ScCo2 [Fd-3m] | OFR2 | net magnetization: 0.6 Bohr magnetons per atom
P4SeO7 [P-1, #2], at 2 GPa | rev-vdW-DF2 | a-axis lattice constant: 6.406 angstrom | length of lattice vector b: 6.971 angstrom | c-axis length: 7.829 angstrom | mass per unit volume: 3.103 g/cm3 | average nearest-neighbour interatomic distance: 1.627 angstrom | minimum first-shell distance around O: 1.464 angstrom
Bi3Sn2Au6Sb [Amm2, #38], -0.8% uniaxial strain along [001] | r²SCAN | density of states within about 0.4 eV of the Fermi energy: 0.423 states/eV per atom | strain energy: 0.698 meV/atom | stress along the uniaxial loading direction (positive for tension): -1.065 GPa
GeTiO3 [P4mm, #99] | LAK | photon energy at which the absorption coefficient reaches 10 μm⁻¹: 3.290 eV | reflectivity at 589 nm: 18.01 % | index of refraction at 589 nm: 2.474 | imaginary refractive index (589 nm): 0.000 | index of refraction at 193 nm: 2.678 | imaginary refractive index (193 nm): 1.402
AlAg3La2 [Fmmm, #69] | HSE06 | density of states within about 0.4 eV of the Fermi energy: 0.653 states/eV per atom
Ir7Ge2Si2 [P3m1, #156], on the lattice of Ni7Ge2Si2 | r²SCAN | density of states within about 0.4 eV of the Fermi energy: 0.384 states/eV per atom
Rh2CoIn [I4/mmm] | r²SCAN (remark: doubtful: the cell isn't fully relaxed; without LO-TO splitting) | highest phonon wavenumber at q = 0 (without LO–TO splitting): 218 cm⁻¹
KU2S6 [Immm] | PBEsol+SOC (remark: doubtful) | calculated Eg: 0.0 eV
ordered TiW0.5Mo0.5Se4 [Cm, #8] | MS1 | density of states within about 0.4 eV of the Fermi energy: 0.514 states/eV per atom
In4Ni2LuY [Amm2, #38] | HSE06 | calculated Eg: 0.0 eV
Ni4Pt4Mo [I4/mmm, #139] | EAM (force field) | V/N: 13 Å³ per atom
CdAl2O4 [P21/m], -2% biaxial strain in the (001) plane | r²SCAN | strain energy: 11.06 meV/atom | mean in-plane stress σ∥ (positive = tensile): -8.651 GPa
SnPb3S4 [Cmmm, #65], at 3 GPa | r²SCAN | longest S bond length in the first coordination shell: 2.957 angstrom | ΔV/V0: -4.809 %
rock-salt cobalt monoxide, -1.6% biaxial strain in the (110) plane | HSE06 (remark: not the ground state) | largest local magnetic moment (spin contribution): 2.722 Bohr magnetons; vs lab value: unstrained CoO (rock salt, Fm-3m): ordered moment = 3.8 μB (for Co)
LuPt5As [P4/mmm] | PET-OMat-S (machine-learned potential) | G_Hill: 63.12 GPa | modulus of elasticity (Hill average): 169.4 GPa | elastic stiffness c11: 245.8 GPa | elastic stiffness c12: 149.3 GPa | elastic stiffness c13: 140.5 GPa | elastic stiffness c33: 253.8 GPa
NiCo3Nb2Si6 [R3m, #160], on the lattice of V2Co3NiSi6 | PBEsol | density of states within about 0.4 eV of the Fermi energy: 0.367 states/eV per atom
GaAlNp [P6/mmm, #191], P6/mmm order with 40% unlike pairs | HSE06 | net magnetization: 1.5 Bohr magnetons per atom
CsCuC2 [P4/mmm], on the lattice of RbCuC2 | r²SCAN | effective mass of electrons: 0.41 m₀
LaFe2Ge [P63/mmc] | r²SCAN | net magnetization: 1.1 Bohr magnetons per atom
PdPtFe4 [F-43m, #216], spins up-up-down-down | AM05 | net magnetization: 0.0 Bohr magnetons per atom
MgHg4Se2Te3 [C2/m] | SevenNet-0 (machine-learned potential) (remark: without LO-TO splitting) | highest phonon wavenumber at q = 0 (without LO–TO splitting): 184 cm⁻¹
Ni3IrGe2Si2 [Pm, #6] | r²SCAN | V/N: 13 Å³ per atom
K3SeO4F [I4/mcm, #140] | r²SCAN | a-axis lattice constant: 7.276 angstrom | c-axis length: 11.45 angstrom | mass per unit volume: 3.061 g/cm3 | average nearest-neighbour interatomic distance: 2.122 angstrom
CdGeTeO6 [P312, #149] | HSE06 | bulk elastic modulus: 136 GPa